Simulation summary

* Ba-Cu-Bi compound BaCuBi<sub>3</sub> (Pmn2<sub>1</sub>): r²SCAN+rVV10 interband ε2 (0.5 eV) 64, interband ε2 (0.75 eV) 50, interband ε2 (1 eV) 40, interband ε2 (1.25 eV) 36, interband ε2 (1.5 eV) 24, interband ε2 (2 eV) 17